Simulation summary

| formula | space group | case | lab value | functional | calculated electronic band gap [eV] |
|---|---|---|---|---|---|
| HfS3 | P21/m | +1% uniaxial strain along [010] | unstrained HfS3 (ZrSe3 type, P21/m): optical gap 2.8 eV (optical absorption) | SCAN0 | 2.91 |
| rhombohedral Rh$_4$As$_4$Te$_3$Se | No. 146 | - | - | B3PW91 | 1.32 |